First-principles data

| Crystal | Space group | Method | Result |
|---|---|---|---|
| Rb3YNp2Te6 | #12 | r2SCAN+rVV10 | per-atom electron population of the occupied Te(5s) states 1.7; band center ε_5s − E_VBM of occupied Te states -10.42 eV; per-atom electron population of the occupied Te(5p) states 4.8; band center ε_5p − E_VBM of occupied Te states -2.07 eV |
| scheelite ThGeO4 | - | r²SCAN | me* (DOS) 0.71 m₀; effective density of states at the conduction band edge at 300 K 1.5e+19 per cm³; spacing of the two lowest CBs 0.75 eV; effective mass (holes) 3.2 m₀; DOS effective mass m*_DOS (holes) 9.2 m₀; Nv at 300 K 7e+20 per cm³ |
| CaCrP2O7 | #2 | r2SCAN+U | stiffness matrix element C11 142 GPa; stiffness matrix element C12 50.0 GPa; stiffness matrix element C13 63.9 GPa; stiffness matrix element C22 187 GPa; stiffness matrix element C23 15.1 GPa; stiffness matrix element C33 81.1 GPa |
| NiHfF6 | Fm-3m | HSE | theoretical smallest valence-to-conduction band separation at the same k-point 6.68 eV; theoretical Eg^SOC 6.62 eV |